Within PBE0-D3(BJ), gaseous LuF3 is found to have a dipole moment μ of 0.55 D, a HOMO level of -10.67 eV, a theoretical E_LUMO − E_HOMO of 8.07 eV, an E_ZPE of 12.2 kJ/mol, a standard absolute molar entropy, 298 K of 322 J/(mol K) and a strongest IR band position (harmonic) of 576 cm⁻¹. CH3CH2CH2_ads → CH3CH2CH_ads + H_ads on silicon-terminated NiSi2(111) was studied in optB88-vdW//rev-vdW-DF2 (remark: not checked against measurements), where its ΔE of reaction with adsorbates at infinite separation equals 0.98 eV. Within transition-state theory on optB88-vdW//r2SCAN+rVV10, the reaction RuCp2 → C10H9Ru* + H* (by C-H scission, on the surface's metal atoms; RuCp2 = bis(cyclopentadienyl)ruthenium) at a full inhibitor layer of butanethiol (bound by BuSH → C4H9S* + ½ H2; 5.6 per nm²) on pristine TiN(100) (lateral cell area 1.78 nm², under 10 Pa of gas) (remark: not checked against measurements; from a constrained structure, not a true saddle; the inhibitors move aside, over an unknown barrier; the reference layer relaxed to a lower form; with estimated vibrations) is found to have an activation energy for reaction out of the adsorbed state from the Arrhenius equation at 250 °C of 5.83 eV, a log10 of the first-order rate constant for reaction of the adsorbed species, in s⁻¹, at 250 °C of -43.4 and a log10 of the reaction probability per impingement at T = 250 °C of -55.2. a free-standing (001) film of 7 cation layers cut from tetragonal (P42/nmc) HfO2 (indexed on a 3.6 × 3.6 × 5.2 Å cell, bare) was studied in HSE06 on r2SCAN+rVV10 geometries (remark: this method missed its lab check; the k-mesh can miss a band edge), where its average bulk-referenced IP of the two surfaces equals 9.07 eV.